DFT results

We ran DD-PBE0 on an O vacancy capturing one H in amorphous Ga-Zn-O (Ga:Zn = 5:1) (24 sampled sites that can trap electrons, Fermi level at the conduction band minimum) (remark: a learned potential made the glass; not checked against measurements) and found that its site fraction with stable q = -1 is 96 % and its site fraction with stable q = +1 is 4 %.